Computed values

When the reaction O-H* + Ru(EtCp)2 → O-Ru(EtCp)* + EtCpH (Ru(EtCp)2 = bis(ethylcyclopentadienyl)ruthenium) at a full inhibitor layer of 1,3-dimethylimidazol-2-ylidene (bound by IMe + H* → C5H9N2*; 0.7 per nm²) on methylated amorphous SiO2 (a model of SiOCH), with 2.8 Si-CH3 and 1.4 OH per nm² (1.45 nm² cell, gas at 10 Pa) is calculated with transition-state theory on r2SCAN+rVV10 (remark: not checked against measurements; one patch of a glass that a learned potential made; the slab may have a lower form; with estimated vibrations), the Arrhenius activation energy for reaction from the adsorbed state (250 °C) is 2.15 eV, the log10 of the forward prefactor in s⁻¹ at 250 °C, with the adsorbed state as the initial state is 13.2, the log10 k_fwd (k_fwd in s⁻¹, adsorbed reactant) at 250 °C is -7.5, the base-10 logarithm of the reverse rate coefficient in s⁻¹ at 250 °C is 6.3, the Arrhenius-form activation energy for release of the gaseous product from the surface at 250 °C is 1.54 eV and the log₁₀ of the Arrhenius prefactor for desorption of the gaseous reaction product, in s⁻¹, at 250 °C is 19.2.